Computed values

1. CrRhTe4 (space group #10): r2SCAN+rVV10 electrons per atom (filled shells, Te 5p) 4.2, band centre from the Fermi level (filled shells, Te 5p) -2.93 eV